DFT results

ordered Ta₀.₅Nb₀.₅N (P3̄m1) by r²SCAN => density of states within about 0.2 eV of the Fermi level 0.263 states/eV per atom, mean Fermi velocity 4.372 10⁵ m/s